When an additional F atom in a-Al60Ti40 (mean over cells, at the most stable site) is calculated with r2SCAN (remark: a learned potential made the glass), the shortest F–host distance is 2.03 angstrom and the first-shell coordination number of F is 4.